Simulation summary

Compound	Symmetry	Case	Theory	Remark	Substitution energy E_sub [eV]
Au2In3Sb	P-4m2	Ga substituting for Au, 1 in 8	DFT (PBEsol)	-	0.85
CClO₂Pb	C2/m	P substituting for C, 1 out of 8	r2SCAN+rVV10	doubtful: it includes the strain energy of another functional's geometry	0.16
La2PtSe	R-3m	S substituting for Se, 1 in 7	DFT (PBEsol)	-	-0.24
SrSiO3	P-1	Y substituting for Sr (site 3 of 3), 1 in 6	DFT-LDA	doubtful: it includes the strain energy of another functional's geometry	1.43
In₂Pt	Fm-3m	Co substituting for Pt, 1 out of 8	DFT (PBEsol)	-	1.71
inverse spinel magnesium indium oxide	Imma	Ag substituting for Mg, 1 out of 4	r2SCAN+D4	doubtful: it includes the strain energy of another functional's geometry	6.57
LaNi₂O₄	C2/c	Zr substituting for La, 1 out of 4	r2SCAN meta-GGA	-	-1.05
BiGaO₃	R-3	S substituting for O, 1 out of 24	MACE-MPA-0 (machine-learned potential)	-	2.31
IrNi₂Zn₃Zr₃	P-62m	Co substituting for Ni, 1 out of 6	r2SCAN meta-GGA	-	0.47
MgCd3Te4	Amm2	S substituting for Te (next to 2 Cd and 2 Mg), 1 in 16	r2SCAN+SOC	doubtful: it includes the strain energy of another functional's geometry	-0.61
zirconium silicate (ZrSiO₄)	I4₁/amd	Se substituting for Si, 1 out of 6	DFT-LDA	doubtful: it includes the strain energy of another functional's geometry	9.01
Nb₃S₄	P-3m1	Zr substituting for Nb (site 1 of 2), 1 out of 12	BEEF-vdW	-	-1.29
At₄Ta	C2/m	S substituting for At (site 3 of 3), 1 out of 24	rev-vdW-DF2	doubtful: it includes the strain energy of another functional's geometry	-0.20
AlAs₃Ga₄P₂	Imm2	Ge substituting for As (site 2 of 3), 1 out of 15	r2SCAN meta-GGA	doubtful	1.87
HfO₈TiZr₂	C2/m	F substituting for O (next to 1 Hf and 2 Zr), 1 out of 24	r2SCAN+D3(BJ)-ATM	doubtful: it includes the strain energy of another functional's geometry	0.51
Y2PdAu3Al4	P-4m2	Pt substituting for Pd, 1 in 4	r2SCAN meta-GGA	-	-0.51
BiPd₄Se	C2/m	Ag substituting for Pd (next to 1 Bi, 7 Pd and 3 Se), 1 out of 16	r2SCAN meta-GGA	-	0.42
CoLa₆Rh	R-3	Ni substituting for Rh, 1 out of 4	SOGGA	-	0.95
Al₂Pd₉V	P4/mmm	In substituting for Pd (site 1 of 4), 1 out of 36	MACE-MPA-0 (machine-learned potential)	-	-0.16
Heusler Co₂FeGa	-	Sn substituting for Co, 1 out of 16	MACE-MPA-0 (machine-learned potential)	-	2.64
InPtSr	P31m	Cd substituting for In, 1 out of 9	PET-MAD-S 1.6 (machine-learned potential)	-	0.37
Al₂Ga₄P₃Sb₃	Pm	Zn substituting for Ga (next to 1 P and 3 Sb), 1 out of 8	GAM	-	0.61
Au₂F₈Mg	C2/m	O substituting for F (site 1 of 3), 1 out of 24	r2SCAN+D4	doubtful: it includes the strain energy of another functional's geometry	2.90
copper(III) fluoride (CuF₃)	Im-3	Pt substituting for Cu, 1 out of 8	r2SCAN meta-GGA	doubtful	-0.67
Se₃TeTiZr	P3m1	Hf substituting for Ti, 1 out of 4	r2SCAN+D3(BJ)	-	-0.55
HK₂S₄SbZn	P-1	Ba substituting for K (9-fold site), 1 out of 8	PET-MAD-S 1.6 (machine-learned potential)	-	-1.74
sodium manganese silicate (Na₂MnSiO₄)	Pc	Li substituting for Na (site 1 of 2), 1 out of 8	N12	doubtful: it includes the strain energy of another functional's geometry	-0.29
Ag₃KRb₂Sb₂	R-3m	Sr substituting for K, 1 out of 4	HSE06 hybrid DFT	doubtful: it includes the strain energy of another functional's geometry	0.80
AsNb₅P₅Ta	P1	Pb substituting for As, 1 out of 4	MS0	doubtful: it includes the strain energy of another functional's geometry	3.44
Ir3Rh2	I4/mmm	Mn substituting for Rh, 1 in 10	DFT (PBEsol)	-	-0.42
ScNi2Al	Fm-3m	Cu substituting for Ni, 1 in 16	DFT (PBEsol)	-	0.48
Co₇Mo₂Nb₃W	R3m	Ag substituting for Mo (8-fold site), 1 out of 8	MACE-MPA-0 (machine-learned potential)	-	2.00